At the r2SCAN+rVV10 level, SnAs4Se7 (P-3m1, no. 164) (+1.2% uniaxial strain along [11-20]) shows a volume of 24 Å³/atom.